Computed values

compound, symmetry, system, theory, remark, mean distance from the Au site to its 2 nearest neighbours [Å]
InAuO, Cmme, at 6 GPa, DFT-PBEsol, doubtful, 2.012